At the PBEsol level, a neutral Zr vacancy defect in cubic CoNiZnZr (F-43m, #216) (32-atom cell) shows a mean outward relaxation of the nearest neighbours around the defect of -0.202 Å and a maximum atomic displacement in the host lattice of 0.245 Å.